Computed values

Zn₂SnO₄ (P₄₁₂₂) doped to 1.5×10²¹ cm⁻³ with Ge on the Sn sublattice (12.5% of sites), periodic array of neutral dopants, at the undoped r2SCAN lattice, site symmetry 2
functional: r2SCAN meta-GGA
remark: not checked against measurements
avg. NN bond length at the Ge atom: 1.938 Å
d_min(Ge–NN): 1.884 Å
longest bond length around Ge: 1.988 Å
Ge displacement from the substitutional site: 0.02 Å
mean nearest-neighbour distance at the substitution site in the pristine host: 2.076 Å